Simulation summary

| compound | space group | method | mean atomic volume [Å^3/atom] |
|---|---|---|---|
| HfZrAl | P63/mmc | hybrid DFT (HSE06) | 20.2 |
| TiWCSi | #160 | DFT (PBEsol) | 12.8 |